Computed values

Q: What does DFT (r2SCAN) give for hexagonal Au1 Bi2 Hf6 [No. 189]?
A: The shear modulus is 54.8 GPa, the Young modulus is 143 GPa, the Poisson coefficient is 0.31, the density is 14 g/cm^3, the hydrostatic bulk modulus is 121 GPa and the elastic anisotropy (universal index) is 0.28.

Task: estimate the DFT (r2SCAN) result for trigonal Ag1 Mg1 Rh1 [No. 156] (remark: metallic, and in good metals electrons carry most of the heat).
Answer: bulk-to-shear modulus ratio 3.02, speed of sound (longitudinal) 4.58 km s⁻¹, transverse sound velocity 2.19 km s⁻¹, mean sound speed 2.47 km s⁻¹, θD 293 K and minimal lattice thermal conductivity (k_min) 0.80 W/m·K